First-principles data

NbTa$_2$Se$_6$H$_3$ (Cm) by mBEEF (remark: doubtful: it includes the strain energy of another functional's geometry) -> excess enthalpy over a mechanical mixture of R3m TaSe$_2$H and R3m NbSe$_2$H -0.707 meV per atom
TaNb2Se6H3 (Cm) by DFT (LDA) -> excess enthalpy over a mechanical mixture of R3m TaSe$_2$H and R3m NbSe$_2$H -0.521 meV per atom